Computed values

Task: estimate the PBEsol result for CdZn3S2Se2 [R3m] (-1.2% biaxial strain in the (11-20) plane) (remark: doubtful).
Answer: low-frequency dielectric constant 9.8

Task: estimate the PBE result for CuAu-ordered Ga0.5Al0.5N (under uniaxial strain of -3% in the [001] direction).
Answer: low-frequency dielectric constant 9.5

Q: What does PBE give for ordered Ga0.5Al1.5S3 [R3, rhombohedral] (under biaxial strain of +1.6% in the (0001) plane, other dimensions fixed)?
A: The low-frequency dielectric constant is 20.6.

Q: What does PBE give for wurtzite CdTe [P63mc] (remark: doubtful)?
A: The low-frequency dielectric constant is 12.4.
When CdTe (zincblende, F-43m) is measured, the static permittivity is 10.2 (300 K).